DFT results

Compound & Space group & System & Method & Remark & Result \\
\hline
PdNiCuIn$_{2}$(11-20) slab & P3m1 & 4.3 Å film & HSE06 & - & work function 4.29 eV \\
ordered Al$_{0.5}$In$_{0.25}$Ga$_{0.25}$Te$_{0.25}$Se$_{0.25}$S$_{0.5}$ & Pm & - & PBEsol & - & mean distance from In to its 4 nearest neighbours 2.621 Å; mean distance from Al to its 4 nearest neighbours 2.440 Å \\
Sr2CuGa & R3m & (11-20) surface, 4.3 Å film & PBEsol & - & surface energy 0.67 J/m² \\
Ti$_{2}$TaNbC$_{3}$ & R3m & - & HSE06 & - & calculated band gap 0.00 eV \\
Ag3Sn4 & C2/m & (001) surface, 16.6 Å film & HSE12s & doubtful: it includes the strain energy of another functional's geometry & surface energy 0.59 J/m² \\
Co$_{4}$Ni$_{5}$(100) slab & I4/mmm & 11.0 Å film & LDA & - & density of states within about 0.2 eV of the Fermi level 1.244 states/eV per atom; spin polarisation near the Fermi level -71.08 %; largest spin moment on one atom 1.856 μB \\
Ti2PdSi2 & P4/mbm & (100) surface, 9.3 Å film & r2SCAN+SOC & - & density of states within about 0.2 eV of the Fermi level 0.759 states/eV per atom \\
BaAg$_{2}$GeS$_{4}$(001) slab & I222 & 11.9 Å film & HLE17 & - & ionization energy 6.53 eV \\
Hf$_{2}$Ti$_{7}$MnNb$_{2}$N$_{12}$ & Imma & far pair & PBEsol & - & density of states within about 0.4 eV of the Fermi level 0.435 states/eV per atom; spin polarisation near the Fermi level 7.22 %; net spin moment of the cell 7.755 μB; largest spin moment on one atom 3.371 μB; interaction energy of the pair (negative for attraction) 0.028 eV \\
Hf$_{2}$TiTe$_{6}$ & C2/m & - & optB88-vdW & - & calculated band gap 0.00 eV \\
YZrAs & P4/nmm & Bi substituting for As, 1 in 8 & MACE-MPA-0 (machine-learned potential) & - & substitution energy 1.58 eV \\
ordered ZnSiP$_{1.5}$As$_{0.5}$ & C2 & substitutional S impurity at the As site, 1 in 4 & PBEsol & - & substitution energy 0.19 eV \\
Hf$_{2}$Ti$_{3}$CN$_{4}$(110) slab & I4mm & 8.7 Å film & HSEsol & - & work function 2.55 eV \\
YZr2Ga & Cmcm & (110) surface, 4.2 Å film & SCAN+rVV10 & - & work function 3.12 eV \\
LiMgCl$_{2}$Br & P2$_{1}$/m & - & rVV10 & - & calculated band gap 4.64 eV \\
Rb$_{2}$ZrCl$_{4}$Br$_{2}$ & I4/m & substitutional Ta impurity at the Zr site, 1 in 4 & r2SCAN & - & lattice constant a 7.267 Å; lattice constant c 10.66 Å; mean distance from the doped site to its 6 nearest neighbours 2.468 Å; change in volume per atom -0.786 % \\
Sc3IrO & R-3c & (10-10) surface, 5.3 Å film & PBEsol & - & work function 3.13 eV \\
Na3InCl6 & R-3 & neutral Na interstitial, 30-atom cell & PBEsol+D3(BJ) & - & net spin moment of the cell 0.999 μB; largest spin moment on one atom 0.273 μB \\
SrNi$_{2}$F$_{6}$ & P-31m & - & LDA+U & - & largest spin moment on one atom 1.763 μB \\
V3MoB4 & Pm & - & LDA & - & calculated band gap 0.00 eV \\
VAl$_{4}$O$_{7}$ & Cmcm & - & r2SCAN0 & doubtful & calculated widest gap near the Fermi level 3.594 eV \\
CrRu$_{2}$Pt$_{3}$ & Amm2 & - & PBEsol & - & volume 13.8 Å³ per atom \\
Co$_{2}$Ni$_{2}$Cu$_{3}$ & R3m & - & EAM (force field) & - & shear modulus (Hill average) 66.41 GPa; Young's modulus (Hill average) 172.9 GPa; elastic constant C11 262.5 GPa; elastic constant C12 101.9 GPa; elastic constant C13 76.36 GPa; elastic constant C33 272.8 GPa \\
HNiOCl & P6$_{3}$mc & - & SOGGA & - & magnetic moment 0.50 μB per atom \\
PuCoAl & P-62m & - & PBEsol & doubtful & density of states within about 0.4 eV of the Fermi level 2.123 states/eV per atom; spin polarisation near the Fermi level 66.43 %; largest spin moment on one atom 4.479 μB \\
Co$_{3}$Al$_{2}$Si & P4/mmm & substitutional Sn impurity at the Al site, 1 in 8 & HISS & - & density of states within about 0.4 eV of the Fermi level 0.232 states/eV per atom; spin polarisation near the Fermi level -2.97 %; net spin moment of the cell 9.051 μB; largest spin moment on one atom 1.125 μB \\
HfSn$_{2}$SiO$_{8}$(010) slab & Immm & 9.8 Å film & HSE06 & - & surface energy 1.03 J/m² \\
Ag$_{4}$Al$_{3}$ & Immm & - & r2SCAN+D4 & - & density of states within about 0.4 eV of the Fermi level 0.252 states/eV per atom \\
SrIr$_{2}$B$_{2}$ & Fddd & substitutional Al impurity at the B site, 1 in 12 & r2SCAN & - & lattice constant a 6.092 Å; lattice constant b 9.497 Å; lattice constant c 10.88 Å; mean distance from the doped site to its 4 nearest neighbours 2.352 Å; change in volume per atom 2.966 % \\
ordered Mg$_{0.25}$Zn$_{0.75}$Se$_{0.25}$Te$_{0.75}$ & Cm & - & PET-OMAD-S (machine-learned potential) & - & volume 27.7 Å³ per atom \\
ordered In$_{0.5}$Al$_{0.5}$N & R3m & neutral antisite In on the Al sublattice (site 2 of 2), 32-atom cell & r2SCAN & - & mean outward shift of the defect site's first shell of neighbours 0.178 Å; largest shift of a host atom 0.224 Å \\
MoPt3 & P63/mmc & - & MACE-MPA-0 (machine-learned potential) & - & elastic constant C44 88.88 GPa; Poisson's ratio (Hill average) 0.322; longitudinal speed of sound in a polycrystal 4.723 km/s; transverse speed of sound in a polycrystal 2.419 km/s; elastic Debye temperature 325.4 K \\